Calculations on Re on Si's site in 3C-SiC in F-43m (charge +1, 2 unpaired electrons, no free-carrier scattering, 1e20 defects/cm³) with PBEsol (partly with r2SCAN force constants) + T-matrix and Boltzmann transport (remark: the same calculation in r2SCAN missed its lab check on dopants that give free carriers; leaves out scattering by the defect's spin or reorientation) yield a κ_lat at 300 K with the defects modeled as pure mass disorder of 165 W/m·K.